{"formula": "BiInS3", "sg": "Pnma", "xc": "DFT (r2SCAN)", "average volume per atom [Å^3/atom]": 24.5}
{"formula": "rhombohedral LaAlO3", "sg": "R-3c", "case": "W substituting for Al, 1 in 8", "xc": "HSE12s", "remark": "doubtful: differences from other cells or methods may come from unequal k-meshes, smearings or other settings", "max. atomic spin moment ms [Bohr magnetons]": 1.549}